First-principles data

1. Ag-for-W substitution in a freestanding 2H-phase WS2 monolayer: r2SCAN+rVV10 (remark: such values missed their lab check) charge-state transition level (-2/-1) referenced to the VBM 2.41 eV, charge-state transition level (-2/-1) under the CBM -0.43 eV, (-1/-2) charge transition level relative to the vacuum level -3.55 eV
2. O adatom on free-standing monolayer 2H-WSe2: dielectric-dependent range-separated hybrid r2SCAN (remark: the same atoms are lower as another defect; a charge is only barely stable; such values missed their lab check) charge-state transition level (-1/0) referenced to the VBM 2.54 eV, charge-state transition level (-1/0) under the CBM 0.03 eV, (0/-1) charge transition level relative to the vacuum level -3.22 eV
3. silicon, interstitial F atom complexed with a single vacancy, spin magnetic moments of 1 and 2 μB in charge states 0 and -1, respectively: HISS (remark: the spin is unsure; this method missed its lab check) charge-state transition level (-1/0) referenced to the VBM 1.11 eV, charge-state transition level (-1/0) under the CBM 0.31 eV
4. α-quartz silica [P3221, No. 154], As incorporated on the O sublattice: HSE06 (remark: the host's gap may be too narrow; not checked against measurements) charge-state transition level (+2/+3) referenced to the VBM 1.24 eV, charge-state transition level (+2/+3) under the CBM 6.59 eV, charge-state transition level (+1/+2) referenced to the VBM 2.21 eV, charge-state transition level (+1/+2) under the CBM 5.62 eV, charge-state transition level (0/+1) referenced to the VBM 2.55 eV, charge-state transition level (0/+1) under the CBM 5.27 eV
5. nitrogen substituting for oxygen in amorphous indium gallium zinc oxide (In:Ga:Zn = 1:1:4), O site with Ga–O = 1.82 Å and Zn–O = 1.89, 1.92 Å before defect formation: r2SCAN (remark: a learned potential made the glass; not checked against measurements, and a related check on crystals missed; one site in one model; in a larger cell the conduction band may take its electrons) charge-state transition level (-1/+1) referenced to the VBM 0.66 eV
6. diamond-cubic Ge [Fd-3m], Mn on Ge's site, net spin 3 μB at charge 0 and 4 μB at charge -1: DD-r2SCAN (remark: may be a broken-symmetry spin state; depends on the cell's size) charge-state transition level (-1/0) referenced to the VBM 0.22 eV, charge-state transition level (-1/0) under the CBM 0.49 eV [lab value: Ge (Fd-3m): defect level above the valence band 0.16 eV (for Mn, acceptor, deep level), defect level below the conduction band 0.37 eV (for Mn, acceptor, Hall and photoconductivity)]
7. beta-Si3N4 [P63/m], Au on Si's site, net spin 0 μB at charge -1 and 1 μB at charge -2, in a metastable form at charge -2: HISS (remark: the spin is unsure; this method missed its lab check) charge-state transition level (-2/-1) referenced to the VBM 2.67 eV, charge-state transition level (-2/-1) under the CBM 3.96 eV
8. wurtzite GaN [P63mc], Ni on Ga's site, in its lowest form at each charge: DD-r2SCAN (remark: not checked against measurements) charge-state transition level (-1/0) referenced to the VBM 1.87 eV, shift per unit pressure of the (0/-1) defect level measured from the valence band edge, ET − EV 15 meV/GPa, linear pressure coefficient of E_CBM − ε(0/-1) 22 meV/GPa
9. O2 substituting for Te in freestanding monolayer 2H-MoTe2: r2SCAN+rVV10+SOC (remark: such values missed their lab check) charge-state transition level (0/+1) referenced to the VBM -0.27 eV, charge-state transition level (0/+1) under the CBM 1.31 eV, (+1/0) charge transition level relative to the vacuum level -5.22 eV, charge-state transition level (-1/0) referenced to the VBM 1.13 eV, charge-state transition level (-1/0) under the CBM -0.09 eV, (0/-1) charge transition level relative to the vacuum level -3.82 eV
10. hexagonal lanthanum oxide [P-3m1, No. 164], Ni incorporated on the La sublattice: r2SCAN with HSE06 band edges (remark: less sure for a partly filled d or f shell; r2SCAN misplaces the host's 4f levels; the carriers may be the host's own; a charge may not be stable; the host's gap may be too narrow; this method missed its lab check) charge-state transition level (+2/+3) referenced to the VBM 0.69 eV, charge-state transition level (+2/+3) under the CBM 4.59 eV
11. 2H-molybdenum disulfide, Br incorporated on the S sublattice: DD-RSH-CAM (remark: a charge may not be stable; this method missed its lab check) charge-state transition level (-1/0) referenced to the VBM 1.36 eV, charge-state transition level (-1/0) under the CBM 0.10 eV
12. N_O in amorphous Ga-Zn oxide (Ga:Zn = 1:5), O site, first-shell Zn at 1.93, 1.95, 1.95 and 2.02 Å in the undefected cell: r2SCAN (remark: a learned potential made the glass; not checked against measurements, and a related check on crystals missed; one site in one model) charge-state transition level (-1/+1) referenced to the VBM 0.22 eV
13. aluminum nitride, interstitial H atom complexed with Mg incorporated on the Al sublattice, most stable geometry for each charge state: HSE06 (remark: the pair may not be bound; not checked against measurements) charge-state transition level (-2/0) referenced to the VBM 3.99 eV, shift per unit pressure of the (0/-2) defect level measured from the valence band edge, ET − EV 8 meV/GPa, linear pressure coefficient of E_CBM − ε(0/-2) 35 meV/GPa
14. B-tantalum pentoxide, P incorporated on the O sublattice, 8f site, 2-fold Ta coordination, ⟨d⟩ = 1.92 Å: r2SCAN with HSE06 band edges (remark: an unsure finite-size correction; the host's gap is unsure; this method missed its lab check) charge-state transition level (+5/+7) referenced to the VBM 2.62 eV, charge-state transition level (+5/+7) under the CBM 2.12 eV
15. indium nitride, interstitial Al atom: r2SCAN with HSE06 band edges + a hydrogenic model with r2SCAN's band mass (remark: an unsure finite-size correction; a lower state may be missing; this method missed its lab check) charge-state transition level (+2/+3) referenced to the VBM 0.63 eV, charge-state transition level (+2/+3) under the CBM 0.05 eV, charge-state transition level (+1/+2) referenced to the VBM 0.66 eV, charge-state transition level (+1/+2) under the CBM 0.02 eV, charge-state transition level (0/+1) referenced to the VBM 0.67 eV, charge-state transition level (0/+1) under the CBM 0.01 eV
16. an extra Cu atom in amorphous MgAl2O4, mean over cells' lowest sites: r2SCAN+rVV10 on r2SCAN geometries (remark: not checked against measurements; a learned potential made the glass) charge-state transition level (+1/+2) referenced to the VBM 0.75 eV, charge-state transition level (-1/+1) referenced to the VBM 3.47 eV
17. rhombohedral indium gallium zinc oxide [R3m, No. 160], interstitial Mn atom: DD-RSH-CAM (remark: a lower state may be missing; less sure for a partly filled d or f shell; the host's gap may be too wide; the guest may have taken a host atom's site; this method missed its lab check) charge-state transition level (+2/+3) referenced to the VBM 2.18 eV, charge-state transition level (+2/+3) under the CBM 2.29 eV
18. greenockite (cadmium sulfide), interstitial Cu atom: DD-RSH-CAM (remark: a lower state may be missing; less sure for a partly filled d or f shell; this method missed its lab check) charge-state transition level (+1/+2) referenced to the VBM 0.36 eV, charge-state transition level (+1/+2) under the CBM 2.45 eV
19. magnesium oxide, interstitial P atom: HSE06 (remark: a lower state may be missing; an unsure finite-size correction; the host's gap may be too narrow; this method missed its lab check) charge-state transition level (+3/+5) referenced to the VBM 1.36 eV, charge-state transition level (+3/+5) under the CBM 5.17 eV
20. monoclinic zirconia, Cr incorporated on the Zr sublattice, most stable geometry for each charge state: HSE06 (remark: not checked against measurements) charge-state transition level (-1/0) referenced to the VBM 1.54 eV, shift per unit pressure of the (0/-1) defect level measured from the valence band edge, ET − EV 7 meV/GPa, linear pressure coefficient of E_CBM − ε(0/-1) -11 meV/GPa
21. sinoite (disilicon dinitride oxide), Si-site vacancy, spin magnetic moments of 1 and 0 μB in charge states +1 and 0, respectively: HISS (remark: this method missed its lab check) charge-state transition level (0/+1) referenced to the VBM 1.71 eV, charge-state transition level (0/+1) under the CBM 5.72 eV
22. zinc-blende GeSi [F-43m], Sr on Ge's site: HSE06 (remark: a charge may not be stable; not converged with the cell's size) charge-state transition level (-2/-1) referenced to the VBM 0.81 eV, charge-state transition level (-2/-1) under the CBM 0.29 eV
23. wurtzite cadmium selenide [P63mc, No. 186], W incorporated on the Cd sublattice: DD-RSH-CAM (remark: spin-orbit coupling matters here, and is left out; less sure for a partly filled d or f shell) charge-state transition level (+1/+2) referenced to the VBM 1.47 eV, charge-state transition level (+1/+2) under the CBM 0.63 eV
24. nitrogen substituting for oxygen in amorphous indium gallium zinc oxide (In:Ga:Zn = 2:2:1), site: O, original bonds: O–In 2.05 Å, O–In 2.07 Å, O–In 2.14 Å: HSE06 (remark: a learned potential made the glass; not checked against measurements, and a related check on crystals missed; one site in one model) charge-state transition level (-1/+1) referenced to the VBM 1.73 eV